Computed values

G0W0 with spin-orbit coupling run on TeSe5 (space group C2) finished: calculated band gap = 1.33 eV
r2SCAN run on YPd8Au2 (space group C2/m), (010)-oriented surface finished: work function = 4.64 eV
r2SCAN run on ScNb2O6 (space group P4_2/mnm) finished: formation energy = -3.12 eV per atom
r2SCAN run on Mg2Ni3P (space group R-3m) finished: volume = 12.6 Å³ per atom
r2SCAN run on Ti2GeSi3 (space group C2221), interstitial Ni finished: binding energy of one added Ni atom = -0.40 eV, volume that one added Ni atom takes up = 16.7 Å³, change of the cell's net moment with one Ni atom added = 0.00 μB
r²SCAN+rVV10 run on Ho2TeSe2 (space group Fddd) finished: bulk modulus = 46 GPa
a hydrogen-like model (on r²SCAN's band mass) run on orthorhombic zinc tin nitride (space group Pna2_1), tin-site niobium (remark: a hydrogen-like estimate) finished: defect's donor level, below the conduction-band bottom = 0.01 eV, defect's deepest level, from the nearer band edge = 0.01 eV
r2SCAN run on TmPt8 (space group I4/mmm) (remark: 4f moments left out) finished: magnetic moment = 0.00 μB per atom
r2SCAN run on indium(III) oxide (space group Pnma) finished: formation energy = -1.63 eV per atom; vs expt.: In2O3 (C-M2O3 type, Ia-3): formation enthalpy = -926 kJ/mol, or -1.92 eV/atom (298 K)
PBEsol run on Zr2ZnN (space group Cmcm) finished: shear modulus = 87 GPa, Young's modulus = 218 GPa
r²SCAN+rVV10, against HSE06's band edges run on CdZn2Se3 (space group Cc), selenium-site arsenic finished: defect's deepest level, from the nearer band edge = 0.74 eV, defect's acceptor level, above the valence-band top = 0.74 eV, defect's classical barrier to capture = 0.87 eV, peak energy of the acceptor's emission = 1.03 eV
r2SCAN run on olivine-type Mn2SiS4 finished: bulk modulus = 61 GPa
r2SCAN run on SrAg8In4 (space group I4/mmm), (101) surface finished: adsorption energy of whole H2 in r2SCAN = -0.10 eV
r2SCAN run on Cu4ZrS4 (space group I-42m) finished: magnetic moment = 0.00 μB per atom
r2SCAN run on Ga15Mo8AsO48 (space group Fmm2), (100) surface finished: surface energy = 0.70 J/m²
r²SCANh run on Li2Mn3Si3O10 (space group C2/c) finished: magnetic moment = 0.00 μB per atom
r²SCAN+rVV10 run on Zr4BN3 (space group Cmcm), (101)-oriented surface finished: work function = 2.70 eV
r2SCAN run on KAuO (space group I4/mmm) finished: volume = 21.7 Å³ per atom
G0W0 from r²SCAN, before the exciton run on BaLu2Te4 (space group Pnma) finished: calculated band gap by G0W0, before the exciton = 1.80 eV
r2SCAN run on TlSnS3 (space group P-1) finished: density = 5.04 g/cm³, energy above competing phases = 22 meV/atom, cohesive energy = 3.27 eV/atom
r²SCAN+U run on bonaccordite (Ni2FeO2(BO3)), (111)-oriented surface finished: surface energy = 1.35 J/m²
r2SCAN run on GePN3 (space group P2_1) finished: magnetic moment = 0.00 μB per atom
r²SCAN+rVV10 run on Sn3Te4 (space group R-3m) finished: formation energy = -0.25 eV per atom
a search for surface states (r²SCAN) run on tribarium tungstate (space group Fm-3m), face: (1 1 0), atoms: as cut finished: calculated part of the gap that surface states fill = 2.68 eV, calculated reach of filled surface states into the gap = 2.05 eV, calculated reach of empty surface states into the gap = 0.63 eV